First-principles data

1. As1 P1 S8 Sc2 [P1]: vdW-DF-cx (remark: doubtful: it includes the strain energy of another functional's geometry) mixing energy relative to ScPS4 and ScAsS4 in the P-1 structure 2.661 meV atom⁻¹